Simulation summary

According to r²SCAN+rVV10, AcNaTe₂ (space group R3̄m) has an energy of formation of -1.65 eV per atom. At the r²SCAN+rVV10 level, Hg₃AgCl₈ (space group P1̄) shows an energy of formation of -0.76 eV per atom. At the r2SCAN level, Ga₂MgO₄ (space group Cm) shows an energy of formation of -2.38 eV per atom. At the r²SCAN+U level, VAlRbF₆ (space group Imma) shows an energy of formation of -3.46 eV per atom. At the r2SCAN level, ZrHf₅N₅ (space group C2/m) shows an energy of formation of -1.75 eV per atom. At the r2SCAN level, Zr₄N₃S (space group P6₃/mmc) shows an energy of formation of -1.87 eV per atom. According to r²SCAN+U, FeYSr₃O₆ (space group R3̄c) has an energy of formation of -2.98 eV per atom. According to r²SCAN+U+rVV10, V₃TeI₄Br₃ (space group P1) has an energy of formation of -0.69 eV per atom. At the r²SCAN+rVV10 level, K3NpTi2Se6 (space group C2/m) shows an energy of formation of -1.53 eV per atom. According to r2SCAN, Ca3RhP2 (space group Pnma) has an energy of formation of -1.13 eV per atom. At the r²SCAN+rVV10 level, C₁₇H₈Fe₂O₅ (space group P1̄) shows an energy of formation of -0.20 eV per atom. At the r2SCAN level, GaRuY₂ (space group P4/mmm) shows an energy of formation of -0.49 eV per atom. At the r²SCAN+rVV10 level, SnIn₄Te₃ (space group I4/mcm) shows an energy of formation of -0.22 eV per atom. According to r2SCAN, Sn₄Pt₂Ni₃ (space group P3m1) has an energy of formation of -0.35 eV per atom. According to r2SCAN, In6Ga5 (space group C2/m) has an energy of formation of 0.06 eV per atom. According to r2SCAN, NiWB (space group Pnma) has an energy of formation of -0.37 eV per atom. At the r2SCAN level, CuSc₄C₂ (space group Cmcm) shows an energy of formation of -0.44 eV per atom. At the r²SCAN+rVV10 level, C₅H₁₈CeClO₁₀ (space group P1̄) shows an energy of formation of -1.08 eV per atom. According to r²SCAN+rVV10, FrCmTe₂ (space group R3̄m) has an energy of formation of -1.54 eV per atom. According to r2SCAN, Hg₃K₅F₁₂ (space group P6̄2m) has an energy of formation of -2.26 eV per atom. According to r2SCAN, Pt3SnSb5 (space group P2/m) has an energy of formation of -0.52 eV per atom. At the r2SCAN level, Al₂Pd₆Ba₃ (space group Im3̄m) shows an energy of formation of -0.61 eV per atom. According to r2SCAN, CrZrB₄ (space group Pbam) has an energy of formation of -0.72 eV per atom. At the r2SCAN level, SnSc₆S₃ (space group P2₁/m) shows an energy of formation of -1.39 eV per atom. At the r2SCAN level, Am₃Ce₅N₈ (space group R3̄m) shows an energy of formation of -1.55 eV per atom. According to r2SCAN, InZr₄Mg (space group Cmmm) has an energy of formation of -0.17 eV per atom. At the r2SCAN level, Ba2NiGa7 (space group P-4m2) shows an energy of formation of -0.43 eV per atom. At the r2SCAN level, TiMgLa₂O₆ (space group R3̄) shows an energy of formation of -3.56 eV per atom. According to r2SCAN, Ir₃CoK₄S₈ (space group R3̄m) has an energy of formation of -0.85 eV per atom. According to r2SCAN, Ca4AlP (space group P2/c) has an energy of formation of -0.59 eV per atom. According to r2SCAN, Sc2Ru5B2As (space group P4/mbm) has an energy of formation of -0.65 eV per atom. According to r²SCAN+rVV10, Y₃LaSe₄ (space group P6₃/mmc) has an energy of formation of -2.10 eV per atom.